Simulation summary

formula; space group; case; theory; avg. 1NN radial relaxation around the defect (+ outward, − inward) [Å]; largest host-atom relaxation distance [Å]
HfTiNbSi6; Cm; neutral Si vacancy (next to 4 Hf, 1 Nb and 4 Si), 36-atom cell; r2SCAN; 0.026; 0.126
TiCu4ZnAl2; #123; neutral Cu vacancy, 32-atom cell; r2SCAN; -0.025; 0.188